Calculated properties

Compound  Symmetry  System  Theory  Result  experiment
orthorhombic GdRuO3  Cmcm  -  DFT (r2SCAN)  average volume per atom 11.5 Å³ per atom  -
monoclinic Sr2IrSiSe6  P2_1  -  DFT (r2SCAN)  average volume per atom 26.0 Å³ per atom  -
orthorhombic NaFe3O5  Pnnm  -  r2SCAN+U  formation enthalpy -1.73 eV per atom  -
Mg2TiNbO5N  P1  -  hybrid DFT (HSE06)  theoretical bandgap energy 4.35 eV  -
monoclinic Al2VO4  C2/m  -  r2SCAN+U  rigidity modulus 114 GPa; Young's modulus 289 GPa  -
monoclinic ScIrS3  P2_1/c  -  r2SCAN+rVV10  ρ 6.23 g/cm3; energy relative to the most stable decomposition products 141 meV atom⁻¹; cohesive energy 5.43 eV per atom  -
tetragonal Ba2Ge  P4/nmm  -  DFT (r2SCAN)  formation enthalpy -0.57 eV per atom  -
rhombohedral La12V6Sn  R-3  no spin  DFT (r2SCAN)  average volume per atom 29.5 Å³ per atom  -
rhombohedral GaSn3S7  R-3  -  r2SCAN+rVV10  formation enthalpy -0.52 eV per atom  -
SrRu2O4  P42/mmc  -  DFT (r2SCAN)  formation enthalpy -1.54 eV per atom  -
orthorhombic Ra2Ba4Au3Sb3  Amm2  -  r2SCAN+rVV10  average volume per atom 37.2 Å³ per atom  -
orthorhombic ScAlP2  Pmn2_1  -  r2SCAN+rVV10  ρ 2.74 g/cm3; energy relative to the most stable decomposition products 208 meV atom⁻¹; cohesive energy 4.77 eV per atom; electronic density of states at the Fermi level N(EF) 0.01 per eV per atom  -
B1 strontium telluride  -  -  the RPA on formation and cohesion (on r2SCAN's orbitals)  RPA formation energy -2.02 eV per atom; RPA cohesive energy 3.90 eV per atom  cohesive energy 165 kcal/mol, or 3.58 eV per atom
Y5B  Cmcm  -  DFT (r2SCAN)  magnetic moment per atom 0.00 μ_B/atom  -
orthorhombic Cu2NiO3  Pmmn  -  r2SCAN+U  net moment per magnetic atom from an unconstrained noncollinear calculation 0.00 μ_B  -
LuCo  I41/amd  -  DFT (r2SCAN)  average volume per atom 19.0 Å³ per atom  -